Q: What does DFT-HSE06 give for neutral S_Hg in BeCdHgS3 (space group P3m1) (24-atom supercell)?
A: The calculated max. energy gap near EF is 0.948 eV, the calculated energy of the lowest unoccupied state relative to the highest occupied state is 0.809 eV, the M_tot per cell is 2 μB and the largest local magnetic moment (spin contribution) is 0.672 μB.

Task: estimate the DFT-HSE06 result for P_S (site 1 of 7) in In8SeS7 (space group Pm) (1 out of 14).
Answer: calculated max. energy gap near EF 1.481 eV and calculated energy of the lowest unoccupied state relative to the highest occupied state 0.000 eV

Task: estimate the DFT-HSE06 result for S_O (2-fold site) in CaIn2As2O7 (space group R32) (S doping level: 3.57%).
Answer: calculated max. energy gap near EF 3.526 eV and calculated energy of the lowest unoccupied state relative to the highest occupied state 3.526 eV

Q: What does DFT-r2SCAN give for neutral Nb_Ga in Ba2GaNbO6 (space group P4/mmm) (40-atom supercell)?
A: The calculated max. energy gap near EF is 1.747 eV and the calculated energy of the lowest unoccupied state relative to the highest occupied state is 0.000 eV.

Q: What does DFT-HSE06 give for Pb_Si in low cristobalite (SiO2) (1 out of 8) (remark: doubtful)?
A: The calculated max. energy gap near EF is 4.392 eV.
When undoped SiO2 (amorphous) is measured, the band gap is 8.9 eV (approximate).

Q: What does MVS give for I_Se (next to 1 Cd and 3 Mg) in MgCdZnSe3 (space group P3m1) (1 out of 12)?
A: The calculated max. energy gap near EF is 2.233 eV and the calculated energy of the lowest unoccupied state relative to the highest occupied state is 0.000 eV.

Task: estimate the DFT-HSE06 result for neutral Mg_Sn (site 1 of 2) in MgPb3Sn2Se6 (space group P3m1) (36-atom supercell).
Answer: calculated max. energy gap near EF 0.820 eV and calculated energy of the lowest unoccupied state relative to the highest occupied state 0.820 eV

Q: What does TASK give for MgAl2Se4 (space group P-42m)?
A: The calculated max. energy gap near EF is 3.878 eV and the calculated energy of the lowest unoccupied state relative to the highest occupied state is 3.878 eV.

Q: What does DFT-HSE06 give for Cl_N in AlN (space group Fm-3m) (Cl doping level: 6.25%) (remark: doubtful: the moment doesn't fit the electron count, so bands are partly filled on this k-mesh)?
A: The calculated max. energy gap near EF is 3.849 eV, the calculated energy of the lowest unoccupied state relative to the highest occupied state is 0.000 eV, the M_tot per cell is 1.5 μB and the largest local magnetic moment (spin contribution) is 0.093 μB.
Experiment gives undoped AlN (phase not stated) a band gap of 6.2 eV (298 K, second group's measurement, ±0.1 eV, optical absorption).

Q: What does DFT-HSE06 give for stannite Cu2CdGeSe4 (space group I-42m)?
A: The calculated max. energy gap near EF is 0.904 eV and the calculated energy of the lowest unoccupied state relative to the highest occupied state is 0.904 eV.
In experiments on it, the band gap is 1.2 eV (α, stannite type).

Q: What does DFT-HSE06 give for FrCrSe2 (space group R3m)?
A: The calculated max. energy gap near EF is 1.632 eV, the calculated energy of the lowest unoccupied state relative to the highest occupied state is 1.632 eV and the largest local magnetic moment (spin contribution) is 3.271 μB.

Task: estimate the DFT-HSE06 result for neutral Cu_i in Mg2Cd2ZnTe5 (space group Cm) (40-atom supercell).
Answer: calculated max. energy gap near EF 1.536 eV and calculated energy of the lowest unoccupied state relative to the highest occupied state 0.000 eV